[r²SCAN+D4] Kr in R-3m (remark: doubtful: it includes the strain energy of another functional's geometry): energy relative to hcp = 0.31 meV per atom